r2SCAN ΔSCF predicts that a Zn atom (neighbours O at 1.90, 1.94, 1.99 and 2.02 Å; nearest metal Zn at 2.95 Å; 2.53 Å from the defect) at interstitial H (charge +1; as a hydroxyl; nearest metals Ga at 2.4 Å, Zn at 2.5 Å, Zn at 2.6 Å, Zn at 3.1 Å and Ga at 3.2 Å) in amorphous 5:1:3 indium-gallium-zinc oxide (remark: not checked against measurements; a learned potential made the glass; includes a lasting rearrangement of the glass; without the cell's charged background, about 0.2 eV higher per unit of positive charge) has a Zn 2p XPS binding energy shift vs. the mean over Zn atoms in the defect-free film of 0.05 eV.